Simulation summary

With DFT-r2SCAN, we obtain for Cu4Zn (I4/m) a bulk modulus of 152 GPa.
With DFT-r2SCAN, we obtain for O4Tl3V (Imm2) a formation energy of -1.7 eV/atom.
Calculations on O3Pb2Tl2 (I2_13) with rev-vdW-DF2 yield a magnetic moment of 0.0 μB/atom.
Calculations on Fe5Sb4Ta4 (P-43m) (j: 0.2, double counting: fixed, bands: r2scan, kelvin: 600) with r²SCAN+DMFT at 600 K with J = 0.2 eV and a fixed double counting yield a resistivity's change with a tenth of the assumed scattering rate of 64 %.